Compound; Symmetry; Case; Functional; Remark; Result
a-InGaZnO (In:Ga:Zn = 10:1:1); -; "O atom (bonded to 3 In and 1 Zn; 3.50 Å from the defect) at interstitial H (charge -1; as a hydroxyl; nearest metals Ga at 2.5 Å, In at 2.7 Å, In at 2.9 Å, In at 2.9 Å and In at 2.9 Å)"; DFT (r2SCAN); "not checked against measurements; a learned potential made the glass; metals trap two of the electrons, and in HSE06 such forms are almost never as stable as charge +1; without the cell's charged background, about 0.2 eV higher per unit of positive charge; with the core hole its sign may differ"; "O 1s BE shift (initial state only) vs. mean O BE of the defect-free film 0.05 eV; initial-state O 1s core-level binding energy shift relative to the same atom in the defect-free structure -0.01 eV"
Ni segregated at the Σ7 (321)[-111] symmetric tilt grain boundary in fcc Rh; -; substituting for Rh 3.4 Å from the boundary plane, one solute atom per 0.81 nm²; DFT (r2SCAN); this method missed its lab check; dopant or impurity segregation energy, bulk Rh substitutional site as zero (negative if trapped) -0.04 eV
a-InGaZnO4 surface at a coverage of 6.9 OH/nm²; -; band of the antisymmetric deformation of CH3 bonded to Sn (6 modes per cell) at the reacting site before the step O-SnMe3* + H2O → O-SnMe2(OH)* + CH4 (earlier: SnMe4 binds at O-H and loses Me as CH4), 1.2 nm² cell; r²SCAN+rVV10; "such values missed their lab check in r2SCAN+rVV10; one small patch, and a learned potential made the glass"; "harmonic wavenumber of the lowest mode in the band 1429 cm⁻¹; highest harmonic normal-mode frequency within the band 1458 cm⁻¹; harmonic frequency (E ⊥ surface) 1448 cm⁻¹; harmonic wavenumber ν̃ probed by an in-plane electric field 1436 cm⁻¹"
molybdenum; Im-3m; cleavage along a (100) plane doped with Ti at Mo sites, 2.52 Ti per nm² or 1 per 4 primitive cells of the plane, neutral cell, cut between atomic planes 1.58 Å apart; r²SCAN+rVV10 on r²SCAN geometries; "not checked against measurements; r2SCAN probably overstates the clean faces' magnetism"; energy per unit cross-sectional area to cleave into two relaxed surfaces 7.44 J m-2
the reaction Ir(C2H4)2(Cp)* + O* → Ir(C2H4)2* + cyclo[CH(O)CHCHCHCH]* on Ir(100); -; -; harmonic transition-state theory on rev-vdW-DF2; "this method missed its lab check on barriers; the path may rise further; a lower minimum lies just before the saddle; only an estimate, as no saddle converged"; "log10 of the forward reaction rate per site in s⁻¹ at unit coverages and 200 °C 8.8; log10 of the forward reaction rate per site in s⁻¹ at unit coverages and 300 °C 9.3; log10 of the forward reaction rate per site in s⁻¹ at unit coverages and 400 °C 9.7"
hydroxylated α-cristobalite SiO2(101) (single silanols, 4.9 OH/nm²); -; "band of the Si-O stretch of O bonded to Hf and Si (mixed with the Hf-O stretch of O bonded to Hf and Si; one mode per cell) at the reacting site after the step O-Hf(C5H5)2Cl* + H2O → O-Hf(C5H5)2(OH)* + HCl (earlier: HfCp2Cl2 binds at O-H and loses Cl as HCl), 1.6 nm² cell"; DFT-PBEsol; "not checked against measurements; another conformer than in r2SCAN+rVV10; the product may have lower forms; rough, from few k-points"; in-plane IR intensity per cell (x + y) 34 km/mol
Mo diffusion along the Σ9 (114)[1-10] symmetric tilt grain boundary in bcc W; -; -; RPBE; the same calculation in r2SCAN missed its lab check; E_seg relative to the most stable bulk W site (negative = bound) -0.18 eV
subsurface interstitial F under the Si-terminated hexagonal MoSi2(10-11) surface; -; the most weakly bound atom of an adsorbed layer of 9.8 F atoms/nm² (7 per cell), with the others left on the surface, most stable site up to 2.15 Å deep; BEEF-vdW on rescaled rev-vdW-DF2 geometries; "the same calculation in rev-vdW-DF2 missed its lab check on pure metals; a whole plane shifted sideways, so it may depend on the slab's size; reference state: metastable, as a structure with a displaced host atom lies lower"; energy relative to the adsorbed state F* 4.04 eV
monoclinic hafnium dioxide; -; Sn_Hf–Li_i complex, in its lowest form at each charge; DFT (r2SCAN); not checked against measurements; "relaxation volume in charge state -1 with the Fermi level at the valence band maximum 17.8 Å^3; Ω_rel for q = -1 with E_F at the conduction-band minimum 16.9 Å^3; gradient of formation energy against tensile biaxial strain, (001) plane, charge -1, p-type limit (E_F at VBM) -280 meV/%; strain coefficient of the formation energy for uniaxial stress along [100], tension positive, charge state q = -1, E_F = VBM -132 meV/%"
interstitial H in a non-crystalline In-Ga-Sn mixed oxide (In:Ga:Sn = 4:1:1 by moles of metal); -; 155-atom sample no. 4; HISS; "a learned potential made the glass; the activation energy is too high, to judge by measurements on In-Ga-Zn oxides"; long-range E_m from the lowest-energy site in the +1 charge state 1.82 eV
H3O⁺-assisted cleavage of the Si-Si bond in the silicon model cluster SiH(SiH3)(OH)-SiH3 by HF in water; -; 3 further explicit waters, etchant at 1 mol/L, its parts already together, associative path; r²SCAN-D4/SMD//B3LYP-D4; "this method missed its lab check; in ωB97M-V/SMD it lies below a neighboring minimum, so is no barrier from that side"; relative Gibbs energy of TS2 (hydrogen transfer, 25 °C, separated reactants as zero) 57.1 kJ/mol
clean β-Si3N4(0001) slab; -; "surface N atom (bonded to 2 Si, and to N of the adsorbate; 0.3 Å below the adsorbate-free surface's top heavy atom) beside intact adsorbed N2O, coverage 0.67 per nm²"; r²SCAN+rVV10; the surface is metastable, as it has a lower form; "shortest N-Si bond distance 1.74 Å; d_max(N–Si) 1.75 Å; length of the N–N bond to the adsorbate 1.37 Å"
Ni-doped (10-13)[1-210] symmetric tilt grain boundary in hcp Ru; -; 1.5 solute atoms per nm²; RPBE; the same calculation in r2SCAN missed its lab check; energy change on moving the solute from its most stable bulk Ru site to the most stable segregation site (negative if bound) -0.41 eV
non-crystalline In-Ga oxide of metal composition In:Ga = 2:1; -; In atom (bonded to 6 O at 2.12 to 2.32 Å), defect-free, quenched sample 3; LAK on r²SCAN geometries; "such values missed their lab check, which had only other elements; a learned potential made the glass"; nuclear quadrupole interaction constant C_Q(¹¹⁵In) -226 MHz
H2O2 adsorbed at the bare (110) facet of GaAs; -; coverage 0.74 per nm², reacted: split into OH2 (on Ga) and O (on As and Ga), 1 O-O and 1 O-H bonds opened and 1 O-H bond formed; RPBE-D3//r²SCAN+rVV10; "the same calculation in r2SCAN+rVV10 missed its lab check; other products may be lower"; reaction energy for chemisorption from the gas, with reaction at the surface (negative = exothermic) -3.09 eV
aluminium nitride; -; Ca_Al–H_i complex, net spin 1 μB at charge -1 and 0 μB at charge -2; DFT (r2SCAN); "one charge is never the lowest (negative U); the pair isn't bound at some charges; such values missed their lab check"; "energy released on relaxing charge state -1 from the equilibrium geometry of charge state -2 to its own 1.00 eV; Huang–Rhys factor for lattice relaxation after the charge-state change -2 → -1, evaluated in charge state -1 16; effective mode energy in charge state -1, one-dimensional -1/-2 configuration coordinate 54 meV; energy released on relaxing charge state -2 from the equilibrium geometry of charge state -1 to its own 1.28 eV; Huang–Rhys factor for lattice relaxation after the charge-state change -1 → -2, evaluated in charge state -2 18; effective mode energy in charge state -2, one-dimensional -1/-2 configuration coordinate 65 meV"
H/Si(111) at a coverage of one H on every top-layer Si atom; -; etch step (*Si)3Si(OCH3) + H2O(g) → (*Si)2Si(OCH3)(OH) + *SiH (H2O breaking the Si-Si back bond), 1.15 nm² cell; rev-vdW-DF2//r²SCAN+rVV10; r2SCAN+rVV10 missed its lab check on barriers; "E_a (from the adsorbed state) 1.85 eV; ΔE‡ measured from the separated reactants 1.58 eV; back-reaction barrier 1.58 eV"
second transition state (TS2) in the mechanism by which HF cleaves the Si–Ge bond of Si(OH)3-Ge(GeH3)3 (a cluster representing SiGe) in water; -; "3 further explicit waters, etchant at 1 mol/L, associative path; at this point: Si-Ge breaks"; B3LYP-D4/C-PCM; -; "length of the Si–Ge bond to the leaving group 2.935 Å; magnitude of the unstable-mode frequency 60 cm⁻¹"
aqueous [Ti(C2H5O7P2)(OH)(H2O)3]⁻; -; "octahedral, doublet, ligand bound by 2 phosphoryl O, protonated at alcohol O and phosphoryl O; ligand, in any protonation state: 1-hydroxyethane-1,1-diphosphonate"; B3LYP-D4/C-PCM with no outer waters; -; "shortest phosphoryl O–Ti bond 2.014 Å; longest Ti–O(phosphoryl) distance 2.035 Å; Ti–OH distance 1.866 Å; minimum Ti–O(H2O) bond distance 2.174 Å; longest Ti–O(H2O) bond 2.216 Å"
the reaction SiF3I* → SiF3* + I* on Si-terminated HfSi(210) (axes b < c < a); -; -; RPBE//rev-vdW-DF2; not checked against measurements; ΔE_rxn (species adsorbed separately) -1.12 eV
non-crystalline Ga-Zn oxide of metal composition Ga:Zn = 1:1; -; "Ga atom (with a share of the trapped electrons; neighbours O at 1.85, 1.87 and 1.89 Å; nearest metal Ga at 2.46 Å; 1.64 Å from the defect) at an O vacancy with one H 2.2 Å away (charge -1; as H on metal; the missing O was bonded to 2 Ga and 2 Zn; the metals nearest to the vacant site are Ga at 1.4 Å, Ga at 1.6 Å, Zn at 2.1 Å, Zn at 2.6 Å and Zn at 2.7 Å)"; DFT (r2SCAN); "not checked against measurements; a learned potential made the glass; metals trap two of the electrons; without the cell's charged background, about 0.2 eV higher per unit of positive charge; with the core hole its sign may differ"; "Ga 1s BE shift (initial state only) vs. mean Ga BE of the defect-free film -0.29 eV; initial-state Ga 1s core-level binding energy shift relative to the same atom in the defect-free structure -0.09 eV"
InAu2Lu2; P4/mbm; -; RPBE; "not checked against measurements; the lattice has imaginary phonons at 295 K in one or more functionals"; "ballistic-limit conductance per cross-sectional area, current crossing the (001) plane 0.621 ×10¹⁵ S/m²; ballistic-limit conductance per cross-sectional area, current crossing the (100) plane 0.338 ×10¹⁵ S/m²; ballistic-limit conductance per cross-sectional area, current crossing the (110) plane 0.323 ×10¹⁵ S/m²; ballistic-limit conductance per cross-sectional area, current crossing the (101) plane 0.607 ×10¹⁵ S/m²; ballistic-limit conductance per cross-sectional area, current crossing the (111) plane 0.589 ×10¹⁵ S/m²; average Sharvin conductance per unit area over all plane orientations 0.476 ×10¹⁵ S/m²"
extra hydrogen atom in an interstitial position near the boundary between SiO2 (amorphous) and MoS2 (monolayer); -; 5.1 Å into the amorphous SiO2 from interface 2, bonded to 1 O at charge +1, bonded to 1 Si at charge -1; TASK; "one site in one model; its depth differs with its charge; the same calculation in HSE06 missed its lab check"; +1/-1 transition energy above the valence-band top of single-layer MoS2 1.73 eV
chlorinated α-Al2O3(0001) with surface densities of 5.1 nm⁻² terminal Cl and 5.1 nm⁻² bridging OH; -; reaction O-H* + SiCl4 → O-SiCl3* + HCl (first ligand exchange), 1.37 nm² cell; r²SCAN+rVV10; -; change in slab dipole per cell along the outward normal from before to after the step, once any volatile product has left 0.00 e Å
reaction SiH4* → SiH3* + H* on Si-terminated IrSi(011) (axes b < a < c) precovered with 2.5 CH2CHCH2 per nm²; -; 1.57 nm² cell; RPBE//rev-vdW-DF2; the reactant is unbound in this method, so this means little; activation energy from the adsorbed reactant 0.60 eV
bare InP(110); -; etch step CF4(g) → CF3 (on 1 P) + F (on 1 In) (CF4 breaking its C-F bond), 1.47 nm² cell; RPBE//r²SCAN+rVV10; not checked against measurements; "pre-reaction adsorption energy, negative for a bound state 0.15 eV; reaction energy from the separated reactants to the product 0.02 eV"
ferroelectric LiTaO3; R3c; Ag on Li's site; hybrid DFT (HSE06); "less sure for a partly filled d or f shell; a charge may not be stable; the host's gap is unsure"; "(4+/3+) CTL above the VBM 0.77 eV; (4+/3+) CTL below the CBM 4.65 eV; (3+/2+) CTL above the VBM 0.92 eV; (3+/2+) CTL below the CBM 4.50 eV; (2+/+) CTL above the VBM 1.52 eV; (2+/+) CTL below the CBM 3.91 eV"
HfN; Fm-3m; C migration by the interstitial mechanism, at rest C takes a site of N and pushes that atom out, at the highest saddle for diffusion in three dimensions, C next to 4 N and 4 Hf; DFT (r2SCAN); rough, from a coarse k-mesh; relaxation volume 12.9 Å^3
Na-substituted perovskite KTaO3 (2 Na on K sites per 8 formula units); -; one quasi-random cell, stress-free, space group P4/mmm, pseudocubic axes a ≤ b ≤ c, single domain at 0 K and fixed strain; DFT (LDA); "the same calculation in r2SCAN+rVV10 missed its lab check; a very soft mode makes the permittivity uncertain along one axis; functionals disagree over twofold along one direction; the soft mode is very sensitive to the pseudopotentials"; "avg. static dielectric constant κ 270; ε_a(0) 244; total (electronic + ionic) dielectric constant along b 244; ε_c(0) 321"
the Σ51 (551)[1-10] symmetric tilt grain boundary in fcc Cu; -; pulled along its normal at 0 K with the lateral lattice held, 48-site bicrystal 2.5 Å across at its narrowest with boundaries 12 Å apart, 450 eV cutoff, strain counted from the clean bicrystal's length, tension positive; DFT-PBEsol; -; "normal stress σ at a strain of 0% -0.3 GPa; normal stress σ at a strain of 3% 5.6 GPa; normal stress σ at a strain of 6% 10.1 GPa; normal stress σ at a strain of 9% 13.6 GPa; normal stress σ at a strain of 12% 16.3 GPa; normal stress σ at a strain of 15% 17.8 GPa"
M-phase (P21/c) Hf0.5Zr0.5O2 (-111) film with 6 layers of metal ions and vacuum on both sides; -; Hf and Zr in alternate planes, with 2 H2O taken up on each face, doped with 1 Si for Hf per 44 Å² cell, dopants in the middle layers; LDA on r²SCAN+rVV10 geometries; "not checked against measurements; sensitive to the arrangement of H; its sign can depend on which middle layer the dopants took"; ΔE_vac(doped) − ΔE_vac(undoped), both taken as the originally higher-E_vac face minus the originally lower one -0.43 eV
interstitial O near the interface of amorphous HfO2 on amorphous InGaZnO4; -; 1.1 Å into the amorphous InGaZnO4 from interface 1, bonded to 1 Hf + 1 O + 1 Zn at charge +2, bonded to 2 In + 1 Zn at charge -2; DFT (r2SCAN); "one site in one model; shallow levels aren't counted; includes a wider rearrangement of the stack; the defect moves or rebonds away from this site"; "stable charge state q at E_F = E_V (amorphous InGaZnO4) 2 e; equilibrium defect charge in the n-type limit, E_F = E_C of amorphous InGaZnO4 -2 e"